DFT results

tetraboron carbide [Cm] by r²SCAN => mean on-site interatomic force constant (IFC) for B 394 N/m, mean on-site interatomic force constant (IFC) for C 513 N/m
Ag2 O6 Te1 Zn2 [C2/m] by r²SCAN => specific heat capacity at constant volume cV (T = 298 K) 0.382 J g⁻¹ K⁻¹
ordered Hg₀.₅Zn₀.₅Te [Pmn2₁] by r²SCAN+rVV10 and r²SCAN => maximum thickness-shear electromechanical coupling coefficient k² 0.5 %, maximum e31,f of a clamped film 0.13 C m⁻², largest energy harvesting figure of merit e31,f²/ε 0.13 GPa
dipotassium cyanamide [C2/m] by r²SCAN => highest polar longitudinal optical phonon frequency 2098 cm^-1